First-principles data

Within r²SCAN+U, SrFeSi2O6 (Ama2, No. 40) is found to have a magnetic moment per atom of 0.00 μB/atom.
Mn2RuP3 (Pnma, No. 62) was studied in DFT (r2SCAN), where its magnetic moment per atom equals 0.00 μB/atom.
A-type Y2O3 (P-3m1) was studied in r²SCANh, where its magnetic moment per atom equals 0.00 μB/atom.
LaLu2N3 (P-3m1, No. 164) was studied in DFT (r2SCAN), where its magnetic moment per atom equals 0.00 μB/atom.